{"formula": "non-crystalline In–Ga–Zn oxide with [In]:[Ga]:[Zn] = 1:3:2", "case": "Ga atom (bonded to 4 O; 2.78 Å from the defect) at an O vacancy holding one H (charge +1; as H on metal; the missing O was bonded to 1 In and 3 Ga; nearest metals Ga at 1.6 Å, Ga at 2.3 Å, In at 2.4 Å, Ga at 2.5 Å and Ga at 3.1 Å)", "xc": "r2SCAN", "remark": "such values missed their lab check; a learned potential made the glass", "⁷¹Ga NMR quadrupolar coupling parameter C_Q [MHz]": 14.2, "quadrupolar asymmetry": 0.77}
{"formula": "a-InGaZnO4 at a low density of 5.53 g/cm³", "case": "Ga atom (bonded to 4 O; 3.41 Å from the defect) at interstitial H (charge +1; as a hydroxyl; nearest metals Zn at 2.5 Å, Ga at 2.7 Å, In at 2.8 Å, Zn at 2.9 Å and Zn at 3.0 Å)", "xc": "LAK on r2SCAN geometries", "remark": "such values missed their lab check; a learned potential made the glass", "⁷¹Ga NMR quadrupolar coupling parameter C_Q [MHz]": -27.9}
{"formula": "amorphous form of Ga2O3", "case": "Ga atom (bonded to 4 O at 1.86 to 1.88 Å), melt-quench model no. 4, without defects", "xc": "HSE06 on r2SCAN geometries", "remark": "such values missed their lab check; a learned potential made the glass", "⁷¹Ga NMR quadrupolar coupling parameter C_Q [MHz]": -20.4}